DFT results

formula, system, method, remark, "average energy of the third-lowest majority-spin Ti-d-derived state in the conduction band, referenced to the valence band maximum [eV]", bottom of the third-lowest majority-spin Ti d level in the conduction band (above the valence band edge) [eV], top of the third-lowest majority-spin Ti d level in the conduction band (above the valence band edge) [eV], filling of the third-lowest majority-spin Ti d level in the conduction band [%], share on Ti of the third-lowest majority-spin Ti d level in the conduction band [%]
Zn2SnO4 (P4122) with 6.25% of the Zn sites occupied by Ti (1.5×10²¹ cm⁻³), "dopants: neutral and periodic, site neighbors: 6 O, lattice: undoped r2SCAN, site symmetry: 2, SOC: off", TASK on r2SCAN geometries, not checked against measurements, 4.48, 4.34, 4.74, 1, 81